Crystal  Symmetry  System  observed  Theory  Result
monoclinic ZrPdSe₄ (zirconium palladium selenide)  #10  -2.4% uniaxial strain parallel to [001]  -  r2SCAN+rVV10  average DOS within approximately ±0.2 eV of the Fermi level 0.255 states/eV per atom
face-centered cubic nickel  -  -  shear modulus 78 GPa (approximate value), Young's modulus 207 GPa, C11 246.5 GPa (fcc)  revPBE  average DOS within approximately ±0.2 eV of the Fermi level 1.730 states/eV per atom; avg. Fermi velocity vF 2.716 10⁵ m/s; spin polarization near the Fermi level -79.74 %; shear modulus (VRH average) 88.69 GPa; VRH Young's modulus 229.0 GPa; elastic stiffness constant C11 256.6 GPa
hexagonal Cr₄GaAlC₂ (chromium gallium aluminum carbide)  #187  -  -  optB88-vdW  average DOS within approximately ±0.2 eV of the Fermi level 0.804 states/eV per atom
cubic CuAg intermetallic  #221  -  -  PBEsol  average DOS within approximately ±0.2 eV of the Fermi level 0.285 states/eV per atom; avg. Fermi velocity vF 12.57 10⁵ m/s; elastic stiffness constant C11 140.0 GPa; elastic stiffness constant C12 141.7 GPa; elastic stiffness constant C44 83.81 GPa
V3Al  Pm-3n  spins alternating (111) planes  -  PBEsol  average DOS within approximately ±0.2 eV of the Fermi level 1.442 states/eV per atom; maximum local spin moment 0.000 Bohr magnetons
B2 YRh  Pm-3m  -  -  r2SCAN  average DOS within approximately ±0.2 eV of the Fermi level 0.540 states/eV per atom; avg. Fermi velocity vF 5.139 10⁵ m/s; shear modulus (VRH average) 36.63 GPa; VRH Young's modulus 99.50 GPa; elastic stiffness constant C11 163.5 GPa; elastic stiffness constant C12 93.76 GPa
tetragonal Si₅C₃Ge₂  #119  (001) plane strained biaxially by -3%  -  LDA  average DOS within approximately ±0.2 eV of the Fermi level 0.228 states/eV per atom
L12 HfRh₃  -  -  -  PBE  average DOS within approximately ±0.2 eV of the Fermi level 0.857 states/eV per atom; avg. Fermi velocity vF 4.400 10⁵ m/s